DFT results

clean monoclinic HfO2(-111) surface, surface Hf atom (bonded to 6 O, and to O of the adsorbate; 1.3 Å below the adsorbate-free surface's top heavy atom) beside intact adsorbed iPrOH, coverage 0.76 per nm² / HSE06 ΔSCF on r2SCAN+rVV10 geometries (remark: its lab check passed, but had no case like this; less sure for a transition metal in a compound) / E_B(Hf 4f7/2) − E_B(substrate Hf 4f7/2): 0.08 eV